SiO<sub>2</sub> etching in water (cluster SiF<sub>3</sub>-OSi(OH)<sub>3</sub>, Si-O bond broken by 2 HF) (extra explicit H2O: 3, etchant: 1 mol/L, preassociated, mechanism: associative) was studied in r2SCAN-D4/SMD//B3LYP-D4 (remark: this method missed its lab check), where its Gibbs energy change ΔG for forming the prereaction complex from the separated reactants at 25 °C equals 13.6 kJ/mol, its free energy of TS1 (Si–F formation with H transfer) relative to the isolated reactants at 25 °C equals 24.4 kJ/mol, its Gibbs free energy of the first intermediate (adduct) relative to the separated reactants at 25 °C equals -6.7 kJ/mol, its Gibbs energy change from the separated reactants to transition state 2 (formation of the Si–F bond accompanied by hydrogen transfer) at 25 °C equals 27.3 kJ/mol, its G<sub>rel</sub> of intermediate 2 (adduct, 25 °C, reference: reactants at infinite separation) equals -3.4 kJ/mol and its G<sub>rel</sub> of the 3rd TS (H transfer, T = 25 °C, zero at separated reactants) equals 0.7 kJ/mol.
Within LC-ωPBE-D3(BJ)/SMD//B3LYP-D4, ethylenediamine-promoted aqueous Si-Si hydrolysis in Si(SiH<sub>3</sub>)<sub>2</sub>(OH)-SiH<sub>3</sub> (Si cluster model) (3 extra explicit H2O, [etchant] = 1 M, associative pathway) (remark: this method missed its lab check) is found to have a Gibbs energy change ΔG for forming the prereaction complex from the separated reactants at 25 °C of 1.8 kJ/mol, a free energy of TS1 (Si–O formation with H transfer) relative to the isolated reactants at 25 °C of 39.2 kJ/mol, a Gibbs free energy of the first intermediate (adduct) relative to the separated reactants at 25 °C of 34.6 kJ/mol, a ΔG(separated reactants → TS2) at 25 °C (H transfer with Si–Si bond breaking) of 47.1 kJ/mol, a ΔG(IM2) relative to isolated reactants (bond cleaved, new group on central atom, T = 25 °C) of 34.1 kJ/mol and a G<sub>rel</sub> of the 3rd TS (H transfer, T = 25 °C, zero at separated reactants) of 39.7 kJ/mol.
Si–N bond cleavage in Si(NH<sub>2</sub>)<sub>2</sub>F-NHSiH<sub>3</sub> (a silicon nitride cluster model) by HF<sub>2</sub>⁻ with NH<sub>4</sub>⁺ in aqueous solution (extra explicit H2O: 3, etchant: 1 mol/L, preassociated, mechanism: associative) was studied in PBE0-D3(BJ)/SMD//B3LYP-D4 (remark: this method missed its lab check), where its Gibbs energy change ΔG for forming the prereaction complex from the separated reactants at 25 °C equals 20.2 kJ/mol, its free energy of the Si–F bond-forming transition state TS1 relative to the isolated reactants at 25 °C equals 33.9 kJ/mol, its Gibbs free energy of the first intermediate (adduct) relative to the separated reactants at 25 °C equals -27.3 kJ/mol, its relative free energy of the second transition structure (H transfer) at 25 °C, with the sum of the isolated reactants set to zero equals -14.3 kJ/mol, its G<sub>rel</sub> of intermediate 2 (adduct, 25 °C, reference: reactants at infinite separation) equals -21.0 kJ/mol and its G(TS3, Si-F forming) − G(separated reactants) at 25 °C equals -5.0 kJ/mol.
Ge-Ge scission by OH⁻(aq) (Ge model cluster: Ge(GeH<sub>3</sub>)<sub>3</sub>-GeH<sub>3</sub>) (3 extra explicit H2O, [etchant] = 1 M, direct route, no adduct) was studied in PBE0-D3(BJ)/SMD//B3LYP-D4 (remark: this method missed its lab check), where its Gibbs energy change ΔG for forming the prereaction complex from the separated reactants at 25 °C equals 29.3 kJ/mol, its ΔG‡ relative to separated reactants at 25 °C (TS1: Ge–O forming, Ge–Ge breaking, H transfer) equals 98.1 kJ/mol, its relative Gibbs energy ΔG of the intermediate (bond cleaved, incoming group bound to the central atom, 25 °C, separated reactants as zero) equals 100.4 kJ/mol, its relative free energy of the second transition structure (H transfer) at 25 °C, with the sum of the isolated reactants set to zero equals 118.8 kJ/mol and its relative free energy of the product complex (PC) at 25 °C, with the sum of the isolated reactants set to zero equals 55.8 kJ/mol.
Nb–O bond cleavage in NbO(OH)2-ONbO(OH)2 (a cluster model of Nb2O5) by HF2⁻ in aqueous solution (3 additional explicit waters, etchant concentration 1 mol/L, via initial coordination of the entering group to the metal) was studied in LC-ωPBE-D3(BJ)/SMD//B3LYP-D4 (remark: this method missed its lab check; includes the metal's uptake of water; the metal may hold too few waters; forms with a further bridge, which can be much lower, were left out), where its Gibbs energy change ΔG for forming the prereaction complex from the separated reactants at 25 °C equals -2.0 kJ/mol, its relative free energy ΔG of IM1 at 25 °C (bond still intact, new ligand other than water at the metal centre, separated reactants taken as zero) equals -59.6 kJ/mol, its ΔG‡(TS2) with respect to the separated reactants for Nb–F bond formation at 25 °C equals -22.5 kJ/mol, its free energy of intermediate 2, with the bond unbroken and a new non-aqua ligand on the metal centre, relative to the isolated reactants at 25 °C equals -82.8 kJ/mol, its G<sub>rel</sub> of the 3rd TS (H transfer, T = 25 °C, zero at separated reactants) equals -41.9 kJ/mol and its Gibbs energy ΔG at 25 °C of the third intermediate referenced to the separated reactants (uncleaved bond, new ligand other than water at the metal centre) equals -59.7 kJ/mol.
the aqueous cleavage of the Si-H bond of Si(SiH3)3-H (a cluster model of silicon) by HF2⁻ with NH4⁺ (extra explicit H2O: 3, etchant: 1 mol/L, preassociated, mechanism: associative) was studied in ωB97M-V/SMD//B3LYP-D4 (remark: this method missed its lab check), where its Gibbs energy change ΔG for forming the prereaction complex from the separated reactants at 25 °C equals 27.0 kJ/mol, its free energy of the Si–F bond-forming transition state TS1 relative to the isolated reactants at 25 °C equals 82.4 kJ/mol, its free energy of the adduct intermediate relative to the isolated reactants at 25 °C equals 72.1 kJ/mol, its free energy of the second transition state (Si–H bond breaking and hydrogen transfer) with respect to the isolated reactants at 25 °C equals 88.8 kJ/mol and its relative free energy of the product complex (PC) at 25 °C, with the sum of the isolated reactants set to zero equals -32.9 kJ/mol.
Within r2SCAN-D4/SMD//B3LYP-D4, Ge–H bond scission by OH⁻(aq) in the GeH(GeH<sub>3</sub>)<sub>2</sub>-H cluster model of germanium (3 extra explicit H2O, [etchant] = 1 M, direct route, no adduct) (remark: this method missed its lab check) is found to have a Gibbs energy change ΔG for forming the prereaction complex from the separated reactants at 25 °C of 33.8 kJ/mol, a relative Gibbs energy ΔG of the intermediate (bond cleaved, incoming group bound to the central atom, 25 °C, separated reactants as zero) of 107.4 kJ/mol, a relative free energy of the second transition structure (H transfer) at 25 °C, with the sum of the isolated reactants set to zero of 104.6 kJ/mol and a relative free energy of the product complex (PC) at 25 °C, with the sum of the isolated reactants set to zero of 13.6 kJ/mol.
Within LC-ωPBE-D3(BJ)/SMD//B3LYP-D4, the Si–N bond-breaking reaction between OH⁻ and a cluster mimicking silicon nitride (Si(NHSiH<sub>3</sub>)<sub>2</sub>(NH<sub>2</sub>)-NH<sub>2</sub>) under aqueous conditions (3 extra explicit H2O, [etchant] = 1 M, associative pathway) (remark: this method missed its lab check) is found to have a Gibbs energy change ΔG for forming the prereaction complex from the separated reactants at 25 °C of 31.8 kJ/mol, a free energy of the Si–O bond-forming transition state TS1 relative to the isolated reactants at 25 °C of 64.1 kJ/mol, a Gibbs free energy of the first intermediate (adduct) relative to the separated reactants at 25 °C of 45.9 kJ/mol, a G<sub>rel</sub> of intermediate 2 (adduct, 25 °C, reference: reactants at infinite separation) of 18.5 kJ/mol and a relative free energy of the product complex (PC) at 25 °C, with the sum of the isolated reactants set to zero of -34.8 kJ/mol.
Within PBE0-D3(BJ)/SMD//B3LYP-D4, HF<sub>2</sub>⁻ attack on a Ge(OH)<sub>3</sub>-SiH<sub>3</sub> cluster representing SiGe with Ge–Si bond rupture in aqueous medium (3 extra explicit H2O, [etchant] = 1 M, associative pathway) (remark: this method missed its lab check) is found to have a Gibbs energy change ΔG for forming the prereaction complex from the separated reactants at 25 °C of 10.7 kJ/mol, a free energy of the Ge–F bond-forming transition state TS1 relative to the isolated reactants at 25 °C of 44.5 kJ/mol, a Gibbs free energy of the first intermediate (adduct) relative to the separated reactants at 25 °C of 25.6 kJ/mol, a Gibbs free energy change ΔG on going from the separated reactants to the second TS (Ge–Si scission) at 25 °C of 143.9 kJ/mol, a ΔG(IM2) relative to isolated reactants (bond cleaved, new group on central atom, T = 25 °C) of 134.4 kJ/mol and a Gibbs free energy of TS3 (2 H transfers) relative to the separated reactants at 25 °C of 148.2 kJ/mol.
Within r2SCAN-D4/SMD//B3LYP-D4, the aqueous cleavage of the Si-C bond of Si(OH)3-CH2SiH3 (a cluster model of SiC or SiCO) by water (4 further explicit waters, in pure water, associative path) (remark: this method missed its lab check) is found to have a Gibbs energy change ΔG for forming the prereaction complex from the separated reactants at 25 °C of 6.5 kJ/mol, a G<sub>rel</sub> of the 1st TS (Si–O formation with 2-fold H transfer, 25 °C, separated reactants as reference) of 82.5 kJ/mol, a free energy of the adduct intermediate relative to the isolated reactants at 25 °C of 86.4 kJ/mol, a ΔG‡(TS2) with respect to the separated reactants for Si–C scission with H transfer at 25 °C of 163.7 kJ/mol and a relative free energy of the product complex (PC) at 25 °C, with the sum of the isolated reactants set to zero of -71.7 kJ/mol.
Within LC-ωPBE-D3(BJ)/SMD//B3LYP-D4, the aqueous cleavage of the Si-C bond of Si(OH)3-CH=CH2 (a cluster model of a low-k film, as made or after a plasma) by HF (3 extra explicit H2O, [etchant] = 1 M, associative pathway) (remark: this method missed its lab check) is found to have a Gibbs energy change ΔG for forming the prereaction complex from the separated reactants at 25 °C of 19.3 kJ/mol, a free energy of TS1 (Si–F formation with H transfer) relative to the isolated reactants at 25 °C of 63.6 kJ/mol, a free energy of the adduct intermediate relative to the isolated reactants at 25 °C of 58.7 kJ/mol, a ΔG‡(TS2) with respect to the separated reactants for Si–C scission with H transfer at 25 °C of 140.7 kJ/mol and a relative free energy of the product complex (PC) at 25 °C, with the sum of the isolated reactants set to zero of -90.7 kJ/mol.
the aqueous cleavage of the Ge-Si bond of GeH-Si at a corner of a ten-atom cage cut from silicon and capped with H, as on a (111) face, with Si elsewhere (a cluster model of SiGe) by HF (3 extra explicit H2O, [etchant] = 1 M, direct route, no adduct) was studied in r2SCAN-D4/SMD//B3LYP-D4 (remark: this method missed its lab check), where its Gibbs energy change ΔG for forming the prereaction complex from the separated reactants at 25 °C equals 29.3 kJ/mol, its transition-state free energy relative to infinitely separated reactants at 25 °C (Ge–F bond forms as Ge–Si bond breaks, with H transfer) equals 184.9 kJ/mol and its relative free energy of the product complex (PC) at 25 °C, with the sum of the isolated reactants set to zero equals 48.7 kJ/mol.